Simulation summary

[harmonic transition-state theory on rev-vdW-DF2] splitting of adsorbed SiCl3I into adsorbed SiCl3 and one iodine adatom on the silicon-terminated (10-11) plane of hexagonal MoSi2 (remark: this method missed its lab check on barriers): log10 of the forward rate constant in s⁻¹ at 200 °C = 9.5, log10 of the forward rate constant in s⁻¹ at 300 °C = 10.0, log10 of the forward rate constant in s⁻¹ at 400 °C = 10.4, log₁₀ of the surface reaction probability per collision from the gas phase at 300 °C = -2.4
[harmonic transition-state theory on rev-vdW-DF2] reaction RhO(MeCp)* → Rh(MeCp)* + O* on Rh(211) (remark: this method missed its lab check on barriers): log10 of the forward rate constant in s⁻¹ at 200 °C = 11.5, log10 of the forward rate constant in s⁻¹ at 300 °C = 11.7, log10 of the forward rate constant in s⁻¹ at 400 °C = 11.9, log10 of the backward rate constant in site⁻¹ s⁻¹ at 300 °C and unit coverages = 7.8
[harmonic transition-state theory on rev-vdW-DF2] SiCl2OC(CH3)(CHC(CH3)(O))(ads) → SiClOC(CH3)(CHC(CH3)(O))(ads) + Cl(ads) on CoSi(100) (Co/Si-terminated) (remark: this method missed its lab check on barriers): log10 of the forward rate constant in s⁻¹ at 200 °C = 9.3, log10 of the forward rate constant in s⁻¹ at 300 °C = 9.9, log10 of the forward rate constant in s⁻¹ at 400 °C = 10.3, log10 of the backward rate constant in site⁻¹ s⁻¹ at 300 °C and unit coverages = 11.7
[harmonic transition-state theory on rev-vdW-DF2] surface step MoCl4* + Al* → MoCl3* + AlCl* on the (111) face of molybdenum (remark: this method missed its lab check on barriers; only an estimate, as no saddle converged): log10 of the forward rate constant in s⁻¹ at 200 °C, per site at unit coverages = 6.7, log10 of the forward rate constant in s⁻¹ at 300 °C, per site at unit coverages = 8.0, log10 of the forward rate constant in s⁻¹ at 400 °C, per site at unit coverages = 8.8, log10 of the backward rate constant in site⁻¹ s⁻¹ at 300 °C and unit coverages = -7.7
[harmonic transition-state theory on rev-vdW-DF2] the reaction CH2C(O)CHNCH* → CH2C(O)CHNC* + H* on Cu(111) (remark: this method missed its lab check on barriers): log10 of the forward rate constant in s⁻¹ at 200 °C = 4.4, log10 of the forward rate constant in s⁻¹ at 300 °C = 5.9, log10 of the forward rate constant in s⁻¹ at 400 °C = 7.0, log10 of the backward rate constant in site⁻¹ s⁻¹ at 300 °C and unit coverages = 6.1
[harmonic transition-state theory on optB88-vdW//rev-vdW-DF2] loss of one H atom from adsorbed CH3NHCCH2 to the Ni(111) surface, leaving CH2CNHCH2* and H* (remark: the same calculation in rev-vdW-DF2 missed its lab check on barriers): log10 of the forward rate constant in s⁻¹ at 200 °C = 4.4, log10 of the forward rate constant in s⁻¹ at 300 °C = 5.9, log10 of the forward rate constant in s⁻¹ at 400 °C = 6.9, log10 of the backward rate constant in site⁻¹ s⁻¹ at 300 °C and unit coverages = 5.9
[harmonic transition-state theory on RPBE//rev-vdW-DF2] reaction W((CH3)3CN)* → W(CH3C(CH2)(CH3)N)* + H* on W(110) (remark: a bond is so stretched that an adsorbate may be little more than its pieces; a ligand is bound by another atom than usual; the barrier may be far too high, as the path may not begin at the reactant's lowest pose): log10 of the forward rate constant in s⁻¹ at 200 °C = 0.2, log10 of the forward rate constant in s⁻¹ at 300 °C = 2.5, log10 of the forward rate constant in s⁻¹ at 400 °C = 4.0
[harmonic transition-state theory on rev-vdW-DF2] reaction Al(CH3)2(Cp)* → Al(CH3)2* + (Cp)* on Al-terminated θ-CuAl2(001) (remark: this method missed its lab check on barriers; DFT didn't follow the whole path): log10 of the forward rate constant in s⁻¹ at 200 °C = 11.1, log10 of the forward rate constant in s⁻¹ at 300 °C = 11.4, log10 of the forward rate constant in s⁻¹ at 400 °C = 11.6, log10 of the backward rate constant in site⁻¹ s⁻¹ at 300 °C and unit coverages = 7.5, log₁₀ of the surface reaction probability per collision from the gas phase at 300 °C = -0.2
[harmonic transition-state theory on rev-vdW-DF2] reaction Ti(N(CH3)2)2Cp(NH)* → Ti(HN(CH3)2)(N(CH3)2)CpN* on N/Ti-terminated TiN(100) (remark: this method missed its lab check on barriers; a much lower path may exist): log10 of the forward rate constant in s⁻¹ at 200 °C = -5.3, log10 of the forward rate constant in s⁻¹ at 300 °C = -1.6, log10 of the forward rate constant in s⁻¹ at 400 °C = 1.0, log10 kb(300 °C) in s⁻¹, backward reaction = 7.1
[harmonic transition-state theory on RPBE//rev-vdW-DF2] reaction Nb(N(CH3)2)* → Nb(CH3NCH2)* + H* on Si-terminated NbSi2(10-12) (remark: the barrier may be too low, as DFT didn't follow the whole path): log10 of the forward rate constant in s⁻¹ at 200 °C = 1.9, log10 of the forward rate constant in s⁻¹ at 300 °C = 3.8, log10 of the forward rate constant in s⁻¹ at 400 °C = 5.1, log10 of the backward rate constant in site⁻¹ s⁻¹ at 300 °C and unit coverages = 6.7
[harmonic transition-state theory on RPBE//rev-vdW-DF2] the reaction HCOOH* + O* → HCOO* + OH* on Ru(0001): log10 of the forward rate constant in s⁻¹ at 200 °C, per site at unit coverages = 9.4, log10 of the forward rate constant in s⁻¹ at 300 °C, per site at unit coverages = 10.0, log10 of the forward rate constant in s⁻¹ at 400 °C, per site at unit coverages = 10.5, log10 of the backward rate constant in site⁻¹ s⁻¹ at 300 °C and unit coverages = 8.6
[harmonic transition-state theory on rev-vdW-DF2] the reaction SiCl2CH3* → SiClCH3* + Cl* on Si-terminated NiSi2(111) (remark: this method missed its lab check on barriers): log10 of the forward rate constant in s⁻¹ at 200 °C = 3.3, log10 of the forward rate constant in s⁻¹ at 300 °C = 4.9, log10 of the forward rate constant in s⁻¹ at 400 °C = 6.0, log10 of the backward rate constant in site⁻¹ s⁻¹ at 300 °C and unit coverages = 5.7
[harmonic transition-state theory on RPBE//rev-vdW-DF2] splitting of adsorbed IrF into iridium and fluorine adatoms on the (211) face of iridium already covered with 16.4 boron atoms per square nanometer, supercell area of 1.09 nm² (remark: the saddle has no imaginary mode on a rigid slab; the surface itself rearranges): log10 of the forward rate constant in s⁻¹ at 200 °C = 3.8, log10 of the forward rate constant in s⁻¹ at 300 °C = 5.2, log10 of the forward rate constant in s⁻¹ at 400 °C = 6.2
[harmonic transition-state theory on r2SCAN+rVV10//rev-vdW-DF2] Al/Sc-terminated Al3Sc(111): Al(Me-amd)I2* -> AlI2* + Me-amd*, Me-amd: N,N'-dimethylacetamidinate (remark: the same calculation in rev-vdW-DF2 missed its lab check on barriers; an adsorbate has partly split; DFT didn't follow the whole path): log10 of the forward rate constant in s⁻¹ at 200 °C = 1.9, log10 of the forward rate constant in s⁻¹ at 300 °C = 3.5, log10 of the forward rate constant in s⁻¹ at 400 °C = 4.7
[harmonic transition-state theory on rev-vdW-DF2] reaction of Al(N(CH3)2)3* with TaBr5* to form Al(N(CH3)2)3Br* and TaBr4* on Al-terminated Al3Ta(110) (remark: this method missed its lab check on barriers): log10 of the forward rate constant in s⁻¹ at 200 °C, per site at unit coverages = 1.0, log10 of the forward rate constant in s⁻¹ at 300 °C, per site at unit coverages = 3.2, log10 of the forward rate constant in s⁻¹ at 400 °C, per site at unit coverages = 4.7, log10 of the backward rate constant in site⁻¹ s⁻¹ at 300 °C and unit coverages = -2.4
[harmonic transition-state theory on r2SCAN+rVV10//rev-vdW-DF2] Mo(NH2)Br2* → MoBr2* + NH2* on the Mo/N-terminated β-Mo2N(001) surface (remark: the same calculation in rev-vdW-DF2 missed its lab check on barriers): log10 of the forward rate constant in s⁻¹ at 200 °C = 6.4, log10 of the forward rate constant in s⁻¹ at 300 °C = 7.6, log10 of the forward rate constant in s⁻¹ at 400 °C = 8.4, log10 of the backward rate constant in site⁻¹ s⁻¹ at 300 °C and unit coverages = 8.6
[harmonic transition-state theory on optB88-vdW//rev-vdW-DF2] reaction Co(acac)* + O* → Co(CH3C(O)CHC(CH2)O)* + OH* on Co(0001), acac: acetylacetonate (remark: the same calculation in rev-vdW-DF2 missed its lab check on barriers; the barrier may be too low, as DFT didn't follow the whole path): log10 of the forward rate constant in s⁻¹ at 200 °C, per site at unit coverages = 2.7, log10 of the forward rate constant in s⁻¹ at 300 °C, per site at unit coverages = 4.4, log10 of the forward rate constant in s⁻¹ at 400 °C, per site at unit coverages = 5.6, log10 of the backward rate constant in site⁻¹ s⁻¹ at 300 °C and unit coverages = 4.7
[harmonic transition-state theory on rev-vdW-DF2] elementary step *IrCl2 + *H → *IrCl + *HCl on the Si-terminated (011) surface of IrSi (b < a < c setting) (remark: this method missed its lab check on barriers): log10 of the forward rate constant in s⁻¹ at 200 °C, per site at unit coverages = 1.8, log10 of the forward rate constant in s⁻¹ at 300 °C, per site at unit coverages = 3.8, log10 of the forward rate constant in s⁻¹ at 400 °C, per site at unit coverages = 5.3, log10 of the backward rate constant in site⁻¹ s⁻¹ at 300 °C and unit coverages = 10.0
[harmonic transition-state theory on optB88-vdW//rev-vdW-DF2] formation of SiH3* and HF* from SiH4* and F* on the Si-terminated (011) facet of MnP-type RhSi (b < a < c setting) (remark: the same calculation in rev-vdW-DF2 missed its lab check on barriers; only an estimate, as no saddle converged): log10 of the forward rate constant in s⁻¹ at 200 °C, per site at unit coverages = 1.0, log10 of the forward rate constant in s⁻¹ at 300 °C, per site at unit coverages = 3.0, log10 of the forward rate constant in s⁻¹ at 400 °C, per site at unit coverages = 4.3, log10 of the backward rate constant in site⁻¹ s⁻¹ at 300 °C and unit coverages = 8.6
[harmonic transition-state theory on RPBE//rev-vdW-DF2] decomposition SiH2N(CH3)2* → SiHN(CH3)2* + H* over Si-terminated PtSi(011), indexed with b < a < c: log10 of the forward rate constant in s⁻¹ at 200 °C = 3.5, log10 of the forward rate constant in s⁻¹ at 300 °C = 5.2, log10 of the forward rate constant in s⁻¹ at 400 °C = 6.4, log10 of the backward rate constant in site⁻¹ s⁻¹ at 300 °C and unit coverages = 1.5